Simulation summary

According to r²SCAN, Na3CoH6 in R-3 has a maximum zone-center phonon frequency without the nonanalytic correction of 1972 cm^-1, a ν (strongest IR line) of 1757 cm^-1, a relative contribution of the strongest band to the total infrared intensity of 60 %, an integrated intensity of the strongest infrared band of 4788 km/mol per formula unit and a ΣI_IR/V (all modes) of 81.82 km/mol per Å³.